With GGA-PBE, we obtain for NaTlZn2F6 (space group Pmm2) (at 2.5 GPa) a theoretical band gap of 3.87 eV.
With rev-vdW-DF2, we obtain for SiCN₂H₅BrCl₂ (space group Pmm2) (at p = 1 GPa) an atomic volume of 14.3 Å³ per atom.